HfRuBi(111) (F-43m)
functional: DFT-r2SCAN
surface energy: 1.3 J/m²

Ca4Ni4Ge3 (Cmcm)
functional: DFT-r2SCAN
shear modulus: 33 GPa
Young's modulus: 87 GPa